* BaZrN₂ (R3̄m): HSE06 (remark: without LO-TO splitting) highest Γ-point phonon frequency 592 cm-1